Computed values

According to r²SCAN, Mg₃ZnSe₄ [Amm2, #38] (+2% biaxial strain in the (010) plane, other dimensions held) has a static relative permittivity of 7.5.
According to vdW-DF-C09, Al₅NAs₃Sb [Cm, #8] has a mean atomic volume of 21.2 Å³ per atom.
According to HSE, NbMo₂Si₆ [C222, #21] has a formation energy of -0.54 eV per atom.
At the SevenNet-0 (machine-learned potential) level, InPO₂S₂ [P1, #1] shows a compression modulus of 15 GPa.
At the MACE-MPA-0 (machine-learned potential) level, KRhTe2 [P-3m1] shows a c44 of 15.82 GPa, a Poisson's ratio (Hill) of 0.320, a polycrystalline longitudinal sound velocity of 3.457 km/s, a v_t (polycrystal) of 1.777 km/s and a Debye temperature from elastic constants of 192.2 K.
According to PET-OMAD-S (machine-learned potential), Ti2RhZn [Fm-3m] has a mean atomic volume of 14.8 Å³ per atom.
According to HSE, NiRe₂O₈ (nickel perrhenate) [P-3m1, #164] has a calculated band gap E_g of 4.93 eV.
According to HSE, LiPr₂S₃H [Immm, #71] (remark: doubtful) has a calculated band gap E_g of 1.39 eV.
At the HSE level, beta-PdCu (remark: without LO-TO splitting) shows a highest phonon wavenumber at q = 0 (without LO–TO splitting) of 208 cm-1.
According to vdW-DF3-opt2, SrNiRuSiGe [C222₁, #20] has a mean density of states in a window of roughly ±0.4 eV centred on E_F of 0.452 states/eV per atom and a mixing energy relative to SrNiRuGe₂ and SrNiRuSi₂ in the I-4m2 structure of -3.370 meV per atom.
According to r²SCAN+D3(BJ)-ATM, Cs₂TiI₂Br₄ [I4/mmm, #139] has an average electronic part of the relative permittivity of 4.119 and an orientationally averaged refractive index in the long-wavelength limit of 2.030.
According to GGA-PBEsol, HfV3P2 [I4mm] (+1.5% biaxial strain in the (110) plane) has a mean atomic volume of 14.0 Å³ per atom.
At the GGA-PBEsol level, K₂CdZnP₂ [P-6m2, #187] shows a minimum optical phonon frequency ω_min at the Γ point (imaginary modes negative) of 53.93 cm-1.
At the r²SCAN level, Cu4Zr2Se3S3 [Cm] shows a mean atomic volume of 20.2 Å³ per atom.
At the LC-ωPBE level, LaCu₂BiO₂Se₂ [P4mm, #99] shows a mean atomic volume of 17.3 Å³ per atom.
According to r²SCAN, RhIn₂ [Cmc2₁, #36] (+3% uniaxial strain along [001]) has a mean density of states in a window of roughly ±0.2 eV centred on E_F of 0.379 states/eV per atom, an E_strained − E_unstrained of 3.456 meV per atom and a uniaxial stress (tension positive) of 1.709 GPa.